First-principles data

| Crystal | Symmetry | Case | Theory | Remark | Result |
|---|---|---|---|---|---|
| La1 O6 Y3 | #156 | point defect Ca<sub>Y</sub> (site 1 of 3), 1 out of 12 | PBEsol | doubtful: the moment doesn't fit the electron count, so bands are partly filled on this k-mesh | total magnetization of the cell 0.890 Bohr magnetons; largest atomic spin magnetic moment 0.114 Bohr magnetons |
| Al2 Cu1 Ni1 (110) surface | #123 | 6.2 Å thin film | WC | doubtful: it includes the strain energy of another functional's geometry | γ<sub>surf</sub> 1.50 J m⁻² |
| Al5InP3As3 | Cm | - | PBEsol | - | a-axis lattice constant 6.899 angstrom; cell length b 11.95 angstrom; c-axis length 6.911 angstrom; conventional unit cell angle β 109.4 ° |
| heptascandium decachloride | #12 | point defect V<sub>Sc</sub><sup>0</sup> (site 3 of 4), 51-atom host supercell | r2SCAN | - | density of states within about 0.4 eV of the Fermi energy 0.481 states/eV per atom |